DFT results

r2SCAN predicts that the 11 non-hydroxyl O atoms (those within 4 Å of the defect) at interstitial H (charge +1; as a hydroxyl; nearest metals Zn at 2.4 Å, Zn at 2.4 Å, In at 2.5 Å, In at 2.6 Å and Ga at 2.7 Å) in amorphous In-Ga-Zn oxide (In:Ga:Zn = 2:1:2) (remark: not checked against measurements; a learned potential made the glass; without the cell's charged background, about 0.2 eV higher per unit of positive charge) has a site-averaged initial-state O 1s CLBE shift relative to the same sites without the defect of 0.22 eV.

r2SCAN predicts that the 16 O atoms (those within 4 Å of the defect) at an O vacancy with one H 4.3 Å away (charge +1; as H on metal; the missing O was bonded to 2 In and 1 Ga; the metals nearest to the vacant site are Ga at 1.9 Å, In at 2.4 Å, In at 2.9 Å, Zn at 3.3 Å and Zn at 4.0 Å) in amorphous InGaZnO4 of low density (4.75 g/cm³) (remark: not checked against measurements; a learned potential made the glass; without the cell's charged background, about 0.2 eV higher per unit of positive charge) has a site-averaged initial-state O 1s CLBE shift relative to the same sites without the defect of 0.14 eV.

r2SCAN predicts that the 12 non-hydroxyl O atoms (those within 4 Å of the defect) at interstitial H (charge +1; as a hydroxyl; nearest metals Zn at 2.3 Å, Zn at 2.5 Å, Zn at 2.5 Å, In at 2.6 Å and Zn at 2.7 Å) in amorphous In-Zn-O with In:Zn = 1:2 (remark: not checked against measurements; a learned potential made the glass; without the cell's charged background, about 0.2 eV higher per unit of positive charge) has a site-averaged initial-state O 1s CLBE shift relative to the same sites without the defect of 0.10 eV.

r2SCAN gives the 12 O atoms (those within 4 Å of the defect) at an O vacancy holding one H (charge +1; as H on metal; the missing O was bonded to 2 In and 1 Ga; nearest metals Ga at 2.0 Å, In at 2.3 Å, In at 2.7 Å, Zn at 3.7 Å and Ga at 3.8 Å) in amorphous In-Ga-Zn oxide (In:Ga:Zn = 10:1:1) (remark: not checked against measurements; a learned potential made the glass; without the cell's charged background, about 0.2 eV higher per unit of positive charge) a site-averaged initial-state O 1s CLBE shift relative to the same sites without the defect of 0.11 eV.

r2SCAN gives the 102 O atoms in In-Ga-Zn oxide (amorphous, 4:1:1 metal atomic ratio) (quenched sample no. 7, free of defects) (remark: not checked against measurements; a learned potential made the glass) an initial-state O 1s BE shift vs. the overall O mean, averaged over the 13 atoms with 2 In and 1 Ga nearest neighbors of -0.02 eV, a mean initial-state O 1s BE of the 11 atoms with a first shell of 2 In, 1 Ga and 1 Zn minus that of all O atoms of 0.24 eV, an initial-state O 1s BE shift vs. the overall O mean, averaged over the 6 atoms with 2 In and 1 Zn nearest neighbors of -0.21 eV, a mean initial-state O 1s BE shift of the 17 atoms with 3 In nearest neighbors (vs. the overall O mean) of -0.33 eV, an initial-state O 1s BE shift vs. the overall O mean, averaged over the 4 atoms with 3 In and 1 Ga nearest neighbors of 0.30 eV and an initial-state O 1s BE shift vs. the overall O mean, averaged over the 11 atoms with 3 In and 1 Zn nearest neighbors of -0.01 eV.

r2SCAN gives the 10 O atoms (those within 4 Å of the defect) at an O vacancy (charge 0; the missing O was bonded to 2 In and 2 Zn; nearest metals Zn at 1.8 Å, In at 2.2 Å, In at 2.2 Å, Zn at 2.4 Å and Zn at 3.1 Å) in amorphous In-Zn oxide (In:Zn = 1:3) (remark: not checked against measurements; a learned potential made the glass; it may ionize in a larger cell) a site-averaged initial-state O 1s CLBE shift relative to the same sites without the defect of 0.10 eV.

r2SCAN predicts that the 98 O atoms in In-Ga-Zn oxide (amorphous, 3:1:1 metal atomic ratio) (quenched sample no. 7, free of defects) (remark: not checked against measurements; a learned potential made the glass) has an initial-state O 1s BE shift vs. the overall O mean, averaged over the 14 atoms with 2 In and 1 Ga nearest neighbors of -0.10 eV, a mean initial-state O 1s BE of the 11 atoms with a first shell of 2 In, 1 Ga and 1 Zn minus that of all O atoms of 0.07 eV, an initial-state O 1s BE shift vs. the overall O mean, averaged over the 6 atoms with 2 In and 2 Zn nearest neighbors of -0.14 eV, a mean initial-state O 1s BE shift of the 8 atoms with 3 In nearest neighbors (vs. the overall O mean) of -0.25 eV, an initial-state O 1s BE shift vs. the overall O mean, averaged over the 9 atoms with 3 In and 1 Ga nearest neighbors of 0.14 eV and an initial-state O 1s BE shift vs. the overall O mean, averaged over the 17 atoms with 3 In and 1 Zn nearest neighbors of 0.11 eV.

r2SCAN predicts that the 13 O atoms (those within 4 Å of the defect) at an O vacancy with one H 2.2 Å away (charge -1; as H on metal; the missing O was bonded to 2 Ga and 2 Zn; the metals nearest to the vacant site are Ga at 1.4 Å, Ga at 1.6 Å, Zn at 2.1 Å, Zn at 2.6 Å and Zn at 2.7 Å) in amorphous Ga-Zn-O with Ga:Zn = 1:1 (remark: not checked against measurements; a learned potential made the glass; metals trap two of the electrons; without the cell's charged background, about 0.2 eV higher per unit of positive charge) has a site-averaged initial-state O 1s CLBE shift relative to the same sites without the defect of -0.07 eV.